We ran r²SCAN on the (011) face of Er₃Cu₄Ge₄ [Immm, no. 71] and found that its surface energy is 1.41 J m⁻².
We ran r2SCAN+rVV10 on zinc indium telluride [I4̄, no. 82] and found that its shear elastic modulus is 18 GPa and its Young's modulus E is 45 GPa.
When CaPaF₆ [P321, no. 150] is calculated with r²SCAN (remark: the magnetic order is undecided), the net magnetization is 0.12 μB per atom.
When ScAu2In [Fm-3m] is calculated with r²SCAN, the formation enthalpy is -0.69 eV/atom.
When the (112) face of Sr₅Ag₂O₈ [I4/mmm, no. 139] is calculated with r²SCAN, the surface energy is 0.94 J m⁻².
We ran HSE06, on the structure from r2SCAN on CdSn₃Ta₂O₉ [Cm, no. 8] and found that its optical dielectric constant ε∞ calculated with HSE06 is 4.75.
We ran r²SCAN on V3GaN [Cmcm] (remark: the magnetic order is undecided) and found that its net magnetization is 0.00 μB per atom.
When HfTa3C2 [P-3m1] (spin-orbit: if heavy) is calculated with the Boltzmann equation for a metal (r2SCAN, scaled by Ziman's formula, with PBEsol's spin-orbit correction), the phonon contribution to the resistivity at 77 K from Ziman's formula with the r2SCAN functional and any spin-orbit coupling (SOC) correction is 9.33 μΩ·cm.